* HfN (Fm-3m, cubic), Ni dissolved, Δμi ≤ 0 and vacancy E_f ≥ 0 as the only bounds on the rich limits, no limits from other compounds: RPBE on r2SCAN geometries (remark: the same calculation in r2SCAN missed its lab check) activation energy for Hf-vacancy-mediated diffusion at equilibrium under Hf-rich conditions, referenced to the most stable site 4.16 eV, activation energy for N-vacancy-mediated diffusion at equilibrium under Hf-rich conditions, referenced to the most stable site 2.96 eV, activation energy for Hf-vacancy-mediated diffusion at equilibrium under N-rich conditions, referenced to the most stable site 2.64 eV, activation energy for N-vacancy-mediated diffusion at equilibrium under N-rich conditions, referenced to the most stable site 4.51 eV